Computed values

Task: estimate the GGA-PBEsol result for Cd₂ZnTi in P4/mmm (remark: doubtful: differences from other cells or methods may come from unequal k-meshes, smearings or other settings).
Answer: elastic constant C44 60.27 GPa

Q: What does MACE-MPA-0 (machine-learned potential) give for Bi₂MgK₂Rb₂ in R3̄m?
A: The elastic constant C44 is 2.77 GPa, the Poisson's ratio (Hill average) is 0.343, the longitudinal speed of sound in a polycrystal is 2.238 km/s, the transverse speed of sound in a polycrystal is 1.094 km/s and the elastic Debye temperature is 98.90 K.

Q: What does SevenNet-l3i5 (machine-learned potential) give for AuAg₃Ti₄Zr₄ in I4mm?
A: The elastic constant C44 is 38.49 GPa, the Poisson's ratio (Hill average) is 0.373, the longitudinal speed of sound in a polycrystal is 4.502 km/s, the transverse speed of sound in a polycrystal is 2.026 km/s and the elastic Debye temperature is 253.2 K.

Task: estimate the r²SCAN result for palladium sulfide in P6₃/mmc.
Answer: elastic constant C44 -2.42 GPa

Q: What does HSE give for PdAgZnAl in F-43m (on the lattice of PdAgZnIn)?
A: The elastic constant C44 is 37.20 GPa and the Poisson's ratio (Hill average) is 0.351.

Task: estimate the PET-OMat-S (machine-learned potential) result for CdNi₂Co in P4/mmm.
Answer: elastic constant C44 77.73 GPa, Poisson's ratio (Hill average) 0.332, longitudinal speed of sound in a polycrystal 4.836 km/s, transverse speed of sound in a polycrystal 2.424 km/s and elastic Debye temperature 343.8 K

Task: estimate the MACE-MPA-0+D3(BJ) (machine-learned potential) result for CaNaSbCl₆ in P312.
Answer: elastic constant C44 10.57 GPa, Poisson's ratio (Hill average) 0.295, longitudinal speed of sound in a polycrystal 3.575 km/s, transverse speed of sound in a polycrystal 1.926 km/s and elastic Debye temperature 211.9 K

Q: What does PET-OMat-S (machine-learned potential) give for Mn2Fe5Pt in P4mm?
A: The elastic constant C44 is 102.7 GPa, the Poisson's ratio (Hill average) is 0.267, the longitudinal speed of sound in a polycrystal is 4.522 km/s, the transverse speed of sound in a polycrystal is 2.549 km/s and the elastic Debye temperature is 366.9 K.

Q: What does r²SCAN give for bismuth oxytelluride in I4/mmm?
A: The elastic constant C44 is 22.84 GPa, the Poisson's ratio (Hill average) is 0.309, the longitudinal speed of sound in a polycrystal is 3.658 km/s, the transverse speed of sound in a polycrystal is 1.924 km/s and the elastic Debye temperature is 234.6 K.

Task: estimate the SevenNet-l3i5 (machine-learned potential) result for Cu4Rh in I4/m.
Answer: elastic constant C44 69.30 GPa, Poisson's ratio (Hill average) 0.385, longitudinal speed of sound in a polycrystal 4.863 km/s, transverse speed of sound in a polycrystal 2.107 km/s and elastic Debye temperature 305.8 K

Task: estimate the MACE-MPA-0 (machine-learned potential) result for PtIr₉ in P6̄m2.
Answer: elastic constant C44 90.55 GPa, Poisson's ratio (Hill average) 0.335, longitudinal speed of sound in a polycrystal 4.986 km/s, transverse speed of sound in a polycrystal 2.483 km/s and elastic Debye temperature 339.7 K

Task: estimate the GGA-PBEsol result for BaCrSe3 in Pm-3m (remark: not the ground state).
Answer: elastic constant C44 16.59 GPa, largest spin moment on one atom 2.636 μB, Poisson's ratio (Hill average) 0.407, longitudinal speed of sound in a polycrystal 3.618 km/s, transverse speed of sound in a polycrystal 1.435 km/s and elastic Debye temperature 168.4 K

Task: estimate the MACE-MPA-0 (machine-learned potential) result for NiCoFe₂ in P6̄m2.
Answer: elastic constant C44 27.96 GPa, Poisson's ratio (Hill average) 0.399, longitudinal speed of sound in a polycrystal 4.758 km/s, transverse speed of sound in a polycrystal 1.949 km/s and elastic Debye temperature 289.7 K

Q: What does PET-OMat-S (machine-learned potential) give for Fe₂ThSi₂ in I4/mmm?
A: The elastic constant C44 is 99.57 GPa, the Poisson's ratio (Hill average) is 0.246, the longitudinal speed of sound in a polycrystal is 5.682 km/s, the transverse speed of sound in a polycrystal is 3.297 km/s and the elastic Debye temperature is 435.2 K.

Task: estimate the MACE-MPA-0 (machine-learned potential) result for Sn₂La₄O in I4/mmm.
Answer: elastic constant C44 20.23 GPa, Poisson's ratio (Hill average) 0.283, longitudinal speed of sound in a polycrystal 3.671 km/s, transverse speed of sound in a polycrystal 2.019 km/s and elastic Debye temperature 216.3 K

Task: estimate the PET-MAD-S 1.6 (machine-learned potential) result for InCuAg₂ in P3m1.
Answer: elastic constant C44 40.33 GPa, Poisson's ratio (Hill average) 0.352, longitudinal speed of sound in a polycrystal 3.549 km/s, transverse speed of sound in a polycrystal 1.694 km/s and elastic Debye temperature 218.8 K